compound, case, method, remark, result
AlH(CH3)2* ⟶ AlH(CH3)* + CH3* on Al/Ir-terminated IrAl(110) with an F areal density of 9.8 atoms per nm², lateral cell area: 1.02 nm², r2SCAN+rVV10//rev-vdW-DF2, "this method puts whole depositions too far uphill; the surface itself rearranges; the layer rearranges into a higher form than its reference, and a lower one may exist; an adsorbed state may be short-lived; it may split as it lands; the layer has a lower arrangement that the search missed; the search may have missed a lower arrangement of the layer; may include a further rebuilding of the surface", reaction energy (each species adsorbed separately) -0.53 eV
the reaction I2* → 2 I* on Si-terminated MnP-type RhSi(011) (axes b < a < c) precovered with 8.8 Cl per nm², 1.58 nm² cell, rev-vdW-DF2, not checked against measurements, reaction energy (each species adsorbed separately) -1.29 eV
chlorine-terminated Ge(110) surface, "reaction SiH3(g) + Cl* → SiH3Cl(g) (abstraction by a radical) at a surface Ge atom, lateral cell area of 1.36 nm²", rev-vdW-DF2//r2SCAN+rVV10, not checked against measurements; includes the strain of a crowded layer, "reaction energy (from the separated reactants to the separated products) -1.77 eV; reaction energy (from the separated reactants to the adsorbed products, before desorption) -2.13 eV; desorption energy of the gaseous product 0.36 eV"
surface reaction SiH3Cl* → SiH2Cl* + H* on the (110) face of CsCl-type RuSi with mixed Ru–Si termination and 6.2 preadsorbed CO per nm², lateral cell area: 0.97 nm², RPBE//rev-vdW-DF2, not checked against measurements; it may split as it lands, reaction energy (each species adsorbed separately) -0.26 eV
reaction NH3* + Cl* → NH2* + HCl* on Rh(211) precovered with 5.6 Cl per nm², lateral cell area: 1.07 nm², optB88-vdW//rev-vdW-DF2, not checked against measurements, reaction energy (each species adsorbed separately) 1.14 eV
Ti(0001) with its terrace covered by 3.4 I per nm², "etch step *TiI + *I → TiI2(g) (the Ti is an adatom, and takes I from the terrace), A = 1.19 nm² per surface cell", r2SCAN+rVV10, not checked against measurements; r2SCAN+rVV10's magnetism here may be an artefact, reaction energy (to the adsorbed product in its lowest form found) -0.11 eV
the reaction CCHCHCO* → CHCHC* + CO* on Ir(100), -, RPBE//rev-vdW-DF2, not checked against measurements, reaction energy (each species adsorbed separately) -0.80 eV
SiFCH3* → SiCH3* + F* on Si-terminated HfSi(210) (b < c < a), -, optB88-vdW//rev-vdW-DF2, not checked against measurements, reaction energy (each species adsorbed separately) 0.12 eV
reaction iPr-amd* → CH3CH(CH3)NCCH3* + CH3CH(CH3)N* on Al/Cu-terminated η2-CuAl(001) (axes b < c < a), "iPr-amd: N,N'-diisopropylacetamidinate", RPBE//rev-vdW-DF2, not checked against measurements, reaction energy (each species adsorbed separately) 0.15 eV
phosphosilicate glass with one P to eight Si (modelled as Si32P4O74), "reaction Si-O + CH3OH → Si-OCH3 + H-O of one molecule with one Si-O bond, at one 1.61 Å bond picked as typical, with the attacked Si bonded to 4 O, and the leaving O to 2 Si at an angle of 132° to the bond", r2SCAN on r2SCAN+rVV10 geometries, the same calculation in r2SCAN+rVV10 missed its lab check on reaction energies; the glass is a bond-switching model, "reaction energy (from the free gas and the empty glass, negative if favourable) 1.07 eV"
mono-H-terminated Si(100)-(2×1) (one H bonded to each dimer atom), "etch step (*Si)2SiBr2 + Br(g) → (*Si)SiBr3 + *Si• (Br• breaking the Si-Si back bond; once the site has reacted with 1 HBr), A = 1.18 nm² per surface cell", RPBE//r2SCAN+rVV10, not checked against measurements; the path was followed in a higher electronic state; without the halogen atom's spin-orbit coupling, reaction energy (from the separated reactants to the product) -0.96 eV
amorphous Al2SiO5, "reaction Si-O + HCl → Si-Cl + H-O of one molecule with one Si-O bond, at one 1.63 Å bond picked as typical, with the attacked Si bonded to 4 O, and the leaving O to 2 Si at an angle of 137° to the bond", PBE0-D3(BJ) on r2SCAN+rVV10 geometries, the same calculation in r2SCAN+rVV10 missed its lab check on reaction energies; a learned potential made the glass; other bonds change too; the search is unsure in glasses with a metal; includes a lasting rearrangement of the glass, "reaction energy (from the free gas and the empty glass, negative if favourable) 1.28 eV"
reaction Zr(CH3)Cp2Cl* + H* → ZrCp2Cl* + CH4* on Al-terminated D023-ZrAl3(110), -, RPBE//rev-vdW-DF2, this method puts whole depositions too far uphill, reaction energy (each species adsorbed separately) -0.73 eV
CH3CH2I* dissociation into CH3CHI* + H* on the Mo(110) surface at an acac coverage of 2.3 nm⁻², "1.75 nm² cell, acac: acetylacetonate", RPBE//rev-vdW-DF2, not checked against measurements; an adsorbed state may be short-lived; the layer has a lower arrangement that the search missed, reaction energy (each species adsorbed separately) 0.64 eV
the reaction Ni(tmeda)Cl2* + AlH2* → Ni(tmeda)Cl* + AlH2Cl* on Al-terminated NiAl(100), tmeda: tetramethylethylenediamine, RPBE//rev-vdW-DF2, this method puts whole depositions too far uphill, reaction energy (each species adsorbed separately) -0.32 eV
the reaction HCOOH* → COOH* + H* on Ru(0001) precovered with 1.3 chd per nm², "1.59 nm² cell, chd: 1,3-cyclohexadiene", RPBE//rev-vdW-DF2, not checked against measurements; the search may have missed a lower arrangement of the layer, reaction energy (each species adsorbed separately) -0.57 eV
fluorinated α-Al2O3 (0001) surface with an F coverage of 15.3 nm⁻², "ligand transfer F* + Al(CH3)3 → CH3* + AlF(CH3)2, which hands CH3 to a top Al atom (originally bonded to 3 O and 3 F; already with 1 CH3 in place of as many F), A = 1.37 nm² per surface cell", RPBE//r2SCAN+rVV10, not checked against measurements; a surface atom is also pulled from its site; other bonds change too, "reaction energy (from the separated reactants to the adsorbed products, before desorption) 0.63 eV"
α-cristobalite SiO2(101) with 4.9 single silanols per nm², "reaction O-GaEt2* + OH → O-GaEt(OH)* + Et (ligand's substitution by a radical; following O-H* + GaEt3 → O-GaEt2* + C2H6; the grafted Ga is bonded to one O and one OH of the surface), 1.63 nm² cell", r2SCAN+rVV10, not checked against measurements, "reaction energy (from the separated reactants to the separated products) -1.78 eV; reaction energy (from the separated reactants to the separated products, at the best site found) -1.98 eV; reaction energy (from the separated reactants to the adsorbed products, before desorption) -2.09 eV; desorption energy of the gaseous product 0.31 eV"
Hf(NH2)Br4(a) → Hf(NH2)Br3(a) + Br(a) on HfN(100)-Hf/N, -, r2SCAN+rVV10//rev-vdW-DF2, this method puts whole depositions too far uphill, reaction energy (each species adsorbed separately) -0.69 eV
H-terminated Ge(001)-(2×1), "reaction H* + H* → H2(g) (recombinative desorption) at facing atoms of two dimer rows (Ge-H and Sn-H), lateral cell area of 2.56 nm²", rev-vdW-DF2//r2SCAN+rVV10, not checked against measurements, "reaction energy (to the separated products) 1.13 eV; reaction energy (to the adsorbed products, before desorption) 1.06 eV; desorption energy of the gaseous product 0.07 eV"
amorphous phase of Hf2Si2O5N2, "reaction Hf-O + HBr → Hf-Br + H-O of one molecule with one Hf-O bond, at one 2.02 Å bond picked for a low transition state, with the attacked Hf bonded to 3 O and 2 N, and the leaving O to 1 Si and 1 Hf at an angle of 104° to the bond", PBE0-D3(BJ) on r2SCAN+rVV10 geometries, the same calculation in r2SCAN+rVV10 missed its lab check on reaction energies; a learned potential made the glass; the search is unsure in glasses with a metal; the attacked bond doesn't fully break, "reaction energy (from the free gas and the empty glass, negative if favourable) 0.04 eV"
otherwise clean GaAs(111)A-2×2, "reaction C2H5* + H* → C2H6(g) (recombinative desorption) at two bonded surface atoms (Ga-C2H5 and As-H), 1.66 nm² cell", r2SCAN+rVV10, not checked against measurements, "reaction energy (to the separated products) -0.39 eV; reaction energy (to the adsorbed products, before desorption) -0.63 eV; desorption energy of the gaseous product 0.24 eV"
otherwise H-terminated InN(0001)-(2×2) with N adatoms, "reaction SiH3* + H* → SiH4(g) (recombinative desorption) at an adatom and the nearest rest atom (N-SiH3 and In-H), lateral cell area of 1.30 nm²", r2SCAN+rVV10, not checked against measurements; a structure isn't fully relaxed; the reference surface relaxed to a lower form, reaction energy (to the separated products) 3.22 eV; desorption energy of the gaseous product 0.43 eV
the reaction Al(Me-amd)(C2H5)2* → Al(Me-amd)(C2H5)* + C2H5* on Al/Ru-terminated RuAl(110), "Me-amd: N,N'-dimethylacetamidinate", r2SCAN+rVV10//rev-vdW-DF2, this method puts whole depositions too far uphill; the slab's lower magnetic state isn't used, reaction energy (each species adsorbed separately) -0.38 eV
the reaction CH2CHCHC* → CHCHCHC* + H* on Al-terminated Ni2Al3(10-11), -, rev-vdW-DF2, not checked against measurements, reaction energy (each species adsorbed separately) 0.01 eV
"hydroxylated monoclinic HfO2(-111), with 2.3 terminal OH and 2.3 bridging OH per nm²", "reaction O-H* + NbCl5 → O-NbCl4* + HCl (first ligand exchange), 1.31 nm² cell", RPBE//r2SCAN+rVV10, not checked against measurements; other bonds change too, "reaction energy (from the separated reactants to the adsorbed products, before desorption) -0.27 eV"
reaction AlH(CH3)2* → Al(CH3)2* + H* on Al-terminated θ-CuAl2(001) precovered with 2.2 Me-amd per nm², "1.83 nm² cell, Me-amd: N,N'-dimethylacetamidinate", RPBE//rev-vdW-DF2, this method puts whole depositions too far uphill; the layer has a lower arrangement that the search missed, reaction energy (each species adsorbed separately) 0.51 eV
clean Ge(001)-2x1, "reaction GeH4(g) → GeH3* + H* (dissociative adsorption; GeH3 goes to the B atom and H to the Ge atom) at the two atoms of one dimer (bare Ge and bare B), lateral cell area of 2.56 nm²", r2SCAN+rVV10, not checked against measurements; one fragment hasn't reached its own site; other bonds change too, reaction energy (from the separated reactants to the product) -1.10 eV
clean β-Si3N4(10-10) surface, "etch step HCl(g) → Cl (on 1 Si) + H (on 1 N) (HCl splitting its H-Cl bond, starting over Si and N), 1.32 nm² slab model", r2SCAN+rVV10, not checked against measurements, reaction energy (from the separated reactants to the product) -4.21 eV
the reaction CH3CHCH2* → CH2CHCH2* + H* on Si-terminated IrSi(011) (axes b < a < c) precovered with 5.1 Cl per nm², 1.57 nm² cell, rev-vdW-DF2, not checked against measurements, reaction energy (each species adsorbed separately) -0.14 eV
the reaction Mo(cyclo[CCHCHCHCH])* → Mo* + cyclo[CCHCHCHCH]* on Mo/Si-terminated tetragonal MoSi2(110), -, RPBE//rev-vdW-DF2, this method puts whole depositions too far uphill, reaction energy (each species adsorbed separately) 1.66 eV
bare zinc-blende ZnS(110), "etch step *SH + *SH → *S + H2S(g) (H2S forming from SH and a neighbouring SH; once the site has reacted with 2 HCl), A = 1.22 nm² per surface cell", ωB97M-V//r2SCAN+rVV10, not checked against measurements; other bonds change too; the initial surface may have a lower form, "reaction energy (to the adsorbed products, before desorption) 0.60 eV"